DFT results

Task: estimate the DFT-r2SCAN result for Ca$_2$Pd$_3$Au$_4$ (Fmmm, no. 69).
Answer: average Bader volume of Ca 12.9 Å³, average Bader volume of Pd 18.2 Å³ and average Bader volume of Au 22.4 Å³

Q: What does DFT-r2SCAN give for Ca5P9 (Fdd2)?
A: The average Bader volume of Ca is 14.1 Å³ and the average Bader volume of P is 26.1 Å³.

Q: What does DFT-r2SCAN give for FeRuRh$_4$ (Pmmm, no. 47)?
A: The average Bader volume of Fe is 10.3 Å³, the average Bader volume of Ru is 13.4 Å³ and the average Bader volume of Rh is 14.3 Å³.

Q: What does r²SCAN+U give for Cs$_3$Ba$_2$PuO$_6$ (C2/m, no. 12)?
A: The average Bader volume of Cs is 32.5 Å³, the average Bader volume of Ba is 25.0 Å³, the average Bader volume of Pu is 15.2 Å³ and the average Bader volume of O is 16.4 Å³.

Q: What does r²SCAN+rVV10 give for KHC$_5$O$_4$S$_2$ (P2$_1$/c, no. 14)?
A: The average Bader volume of K is 19.6 Å³, the average Bader volume of H is 1.2 Å³, the average Bader volume of C is 7.6 Å³, the average Bader volume of O is 16.9 Å³ and the average Bader volume of S is 24.1 Å³.

Task: estimate the r²SCAN+rVV10 result for C13H16N2O6 (P-1).
Answer: average Bader volume of C 7.6 Å³, average Bader volume of H 6.3 Å³, average Bader volume of O 15.0 Å³ and average Bader volume of N 14.6 Å³

Q: What does DFT-r2SCAN give for GdCoSi$_2$ (Cmcm, no. 63)?
A: The average Bader volume of Gd is 16.5 Å³, the average Bader volume of Co is 14.7 Å³ and the average Bader volume of Si is 17.1 Å³.

Task: estimate the DFT-r2SCAN result for ScCmO$_3$ (Pnma, no. 62).
Answer: average Bader volume of Sc 8.1 Å³, mean Bader volume per curium atom 16.9 Å³ and average Bader volume of O 13.1 Å³

Task: estimate the r²SCAN+rVV10 result for NaInSnCl4 (P21/m).
Answer: average Bader volume of Na 9.8 Å³, average Bader volume of In 33.1 Å³, average Bader volume of Sn 28.0 Å³ and average Bader volume of Cl 34.6 Å³

Task: estimate the DFT-r2SCAN result for Mg3Ni2Ge3 (Cmcm).
Answer: average Bader volume of Mg 6.2 Å³, average Bader volume of Ni 18.0 Å³ and average Bader volume of Ge 24.7 Å³

Q: What does DFT-r2SCAN give for SrGeN$_2$ (Pbca, no. 61)?
A: The average Bader volume of Sr is 16.9 Å³, the average Bader volume of Ge is 9.2 Å³ and the average Bader volume of N is 15.8 Å³.

Q: What does DFT-r2SCAN give for CaHfPd2 (P4/mmm)?
A: The average Bader volume of Ca is 14.4 Å³, the average Bader volume of Hf is 13.8 Å³ and the average Bader volume of Pd is 26.4 Å³.

Q: What does r²SCAN+rVV10 give for monoclinic tantalum ditelluride (C2/m, no. 12)?
A: The average Bader volume of Ta is 15.8 Å³ and the average Bader volume of Te is 32.2 Å³.

Task: estimate the r²SCAN+U result for rhombohedral iron trifluoride (R$\bar{3}$c, no. 167).
Answer: average Bader volume of Fe 7.2 Å³ and average Bader volume of F 14.5 Å³

Task: estimate the DFT-r2SCAN result for Nb3Rh3Pd2 (Pmmm).
Answer: average Bader volume of Nb 13.4 Å³, average Bader volume of Rh 16.4 Å³ and average Bader volume of Pd 16.4 Å³

Q: What does DFT-r2SCAN give for Y2SnSi (Amm2)?
A: The average Bader volume of Y is 17.5 Å³, the average Bader volume of Sn is 33.4 Å³ and the average Bader volume of Si is 30.3 Å³.

Task: estimate the DFT-r2SCAN result for BaSrPdAg (F$\bar{4}$3m, no. 216).
Answer: average Bader volume of Ba 27.4 Å³, average Bader volume of Sr 21.1 Å³, average Bader volume of Pd 35.8 Å³ and average Bader volume of Ag 33.4 Å³

Task: estimate the r²SCAN+U result for Cs$_2$TlVF$_6$ (R$\bar{3}$m, no. 166).
Answer: average Bader volume of Cs 34.9 Å³, average Bader volume of Tl 26.6 Å³, average Bader volume of V 7.7 Å³ and average Bader volume of F 15.4 Å³

Task: estimate the r²SCAN+U result for SrCr$_{10}$O$_{15}$ (Cmce, no. 64).
Answer: average Bader volume of Sr 17.7 Å³, average Bader volume of Cr 7.9 Å³ and average Bader volume of O 11.7 Å³

Q: What does DFT-r2SCAN give for CuAl (Cmcm, no. 63)?
A: The average Bader volume of Cu is 18.3 Å³ and the average Bader volume of Al is 8.3 Å³.

Task: estimate the DFT-r2SCAN result for EuCo$_2$Si$_2$ (I4/mmm, no. 139).
Answer: average Bader volume of Eu 17.2 Å³, average Bader volume of Co 13.9 Å³ and average Bader volume of Si 15.7 Å³

Task: estimate the DFT-r2SCAN result for La2AuAl7 (P-4m2).
Answer: average Bader volume of La 23.5 Å³, average Bader volume of Au 31.1 Å³ and average Bader volume of Al 18.8 Å³

Task: estimate the DFT-r2SCAN result for BaPt$_3$In$_4$ (R$\bar{3}$m, no. 166).
Answer: average Bader volume of Ba 27.2 Å³, average Bader volume of Pt 30.0 Å³ and average Bader volume of In 21.1 Å³

Task: estimate the r²SCAN+rVV10 result for CdB$_{12}$H$_{12}$ (Cc, no. 9).
Answer: average Bader volume of Cd 16.2 Å³, average Bader volume of B 6.5 Å³ and average Bader volume of H 9.9 Å³

Q: What does DFT-r2SCAN give for LaSnOS$_2$ (P4/nmm, no. 129)?
A: The average Bader volume of La is 19.2 Å³, the average Bader volume of Sn is 19.5 Å³, the average Bader volume of O is 12.6 Å³ and the average Bader volume of S is 28.3 Å³.

Q: What does DFT-r2SCAN give for Hf$_6$PtIn$_2$ (P$\bar{6}$2m, no. 189)?
A: The average Bader volume of Hf is 18.5 Å³, the average Bader volume of Pt is 27.2 Å³ and the average Bader volume of In is 27.2 Å³.

Q: What does DFT-r2SCAN give for plutonium dodecaboride (Fm$\bar{3}$m, no. 225)?
A: The average Bader volume of Pu is 15.8 Å³ and the average Bader volume of B is 7.4 Å³.

Task: estimate the DFT-r2SCAN result for Sc$_2$MgMn (P4/mmm, no. 123).
Answer: average Bader volume of Sc 15.3 Å³, average Bader volume of Mg 22.2 Å³ and average Bader volume of Mn 32.9 Å³

Q: What does r²SCAN+rVV10 give for NaReBr$_6$ (C2/m, no. 12)?
A: The average Bader volume of Na is 9.5 Å³, the average Bader volume of Re is 14.2 Å³ and the average Bader volume of Br is 34.9 Å³.

Q: What does DFT-r2SCAN give for IrPd$_3$Ga$_4$ (R3, no. 146)?
A: The average Bader volume of Ir is 19.5 Å³, the average Bader volume of Pd is 16.6 Å³ and the average Bader volume of Ga is 11.9 Å³.

Q: What does DFT-r2SCAN give for WPd$_6$Pt$_2$ (C2/m, no. 12)?
A: The average Bader volume of W is 13.0 Å³, the average Bader volume of Pd is 14.7 Å³ and the average Bader volume of Pt is 16.8 Å³.

Task: estimate the DFT-r2SCAN result for ZrFeAl (Amm2, no. 38).
Answer: average Bader volume of Zr 15.7 Å³, average Bader volume of Fe 17.8 Å³ and average Bader volume of Al 15.0 Å³